Calculated properties

Mg1 N2 Zr1 (I41/amd, #141) was studied in r²SCAN, quasi-harmonic to first order, where its average linear CTE at room temperature (r2SCAN) equals 9.5 ×10⁻⁶ K⁻¹, its linear thermal expansivity α averaged from 300 K to 1000 K using the r2SCAN meta-GGA equals 10.9 ×10⁻⁶ K⁻¹, its Grüneisen γ (300 K, r²SCAN) equals 1.93, its r2SCAN thermal pressure coefficient at room temperature equals 5.35 MPa/K, its coefficient of thermal expansion αa in the a direction at room temperature calculated with r2SCAN equals 7.6 ×10⁻⁶ K⁻¹ and its linear thermal expansion coefficient along the b axis at room temperature (r2SCAN) equals 7.6 ×10⁻⁶ K⁻¹.
Within r²SCAN, La2 O2 Si1 (I4/mmm, #139) is found to have an E_f of -2.5 eV atom⁻¹.